B2GP-PLYP-D3(BJ)//ωB97X-D3(BJ) predicts that the gas-phase ion-pair formation e⁻ + MeN=CH2 → CH2NCH2⁺ + H⁻ + e⁻ (parent molecule: N-methylmethanimine) (remark: not checked against measurements) has a thermochemical threshold at 0 K of 9.96 eV.